[r²SCAN+rVV10] monoclinic AgCdGaTe3 (space group Cm): magnetic moment = 0.00 μB per atom
[r²SCAN+U] triclinic CaLa3Mn2TiNbO12 (space group P1): formation energy = -3.29 eV per atom
[r2SCAN] Cs2Cr3Se4 (space group Cm): calculated band gap = 1.00 eV
[r2SCAN] PtAuZnGa3 (space group P4/nmm): formation energy = -0.41 eV per atom
[HSE06] tetragonal Cs3MgCo2FeO8 (space group P-4): formation energy = -1.53 eV per atom
[r2SCAN] monoclinic MgTi2Au (space group P2_1): largest atomic moment = 0.60 μB, magnetisation = 0.01 T, size of the spin polarisation at Fermi level = 1 %
[r2SCAN] tetragonal Mn4Zn4Ga (space group I4/mmm): magnetic moment = 0.00 μB per atom
[r²SCAN+U+rVV10] monoclinic V2WO7 (space group P2_1/c): formation energy = -2.32 eV per atom
[the learned potential PET-MAD, at its own relaxed structure and not DFT's] monoclinic strontium orthogermanate (Sr2GeO4) (space group P2_1/m): volume in a learned potential, at its own relaxed structure = 15.98 Å³ per atom, formation energy in a learned potential, at its own relaxed structures = -2.714 eV per atom, energy above rivals in a learned potential, at its own relaxed structures = 45 meV per atom
[r²SCAN+rVV10] rhombohedral Bi2VTe5 (space group R-3m): density = 7.26 g/cm³, energy above competing phases = 105 meV/atom, cohesive energy = 3.09 eV/atom, states at Fermi level = 0.29 per eV per atom
[r2SCAN] tetragonal FeGaAl2 (space group P4_2/mnm): calculated least direct gap = 0.88 eV
[r2SCAN] triclinic ordered In2.5Al0.5O2 (space group P-1): density = 6.65 g/cm³, energy above competing phases = 31 meV/atom, cohesive energy = 4.26 eV/atom, states at Fermi level = 0.15 per eV per atom